When orthorhombic V5Mg in Cmmm, #65 (same cell size and shape as V5Al) is calculated with GGA-PBEsol, the D(E) averaged from about 0.2 eV below to about 0.2 eV above EF is 1.086 states/eV per atom.
When zinc-blende GaN (under 12 GPa) is calculated with PET-OMat-S (machine-learned potential), the mean phonon thermal conductivity κph at a temperature of 300 K is 277.7 W m⁻¹ K⁻¹ and the lattice thermal conductivity (κxx + κyy + κzz)/3 at 300 K with one isotope per element is 378.2 W m⁻¹ K⁻¹. In the lab, GaN (P63mc) shows a thermal conductivity of 2.2 W/(cm K) (n-type).